hybrid DFT (HSE06) run on β-Ga2O3 (space group C2/m), strontium incorporated on the gallium sublattice, charge +1, spin 1, on the Ga site with 6 O at a mean 2.00 Å, about Cs symmetry, nucleus: Ga with 6 O at 1.92 to 2.07 Å, 3.24 Å from the atom with the most spin, mean of 2 alike (remark: a lower, rearranged state exists) finished: quadrupole coupling eQVzz/h of ⁶⁹Ga = 9.66 MHz, field-gradient asymmetry η = 0.48, net spin on the atom (in its Voronoi cell) = -0.003 electrons, net s spin on the atom (in its PAW sphere) = -0.002 electrons, net p spin on the atom (in its PAW sphere) = -0.003 electrons
PBEsol on HSE06 geometries run on GaN, manganese–beryllium complex (Mn_Ga–Be_i), charge +2, spin 2, about Cs symmetry, nucleus: Ga with 4 N at 1.94 to 1.98 Å, 3.15 Å from the atom with the most spin, mean of 2 alike finished: quadrupole coupling eQVzz/h of ⁶⁹Ga = 8.84 MHz, net spin on the atom (in its Voronoi cell) = 0.004 electrons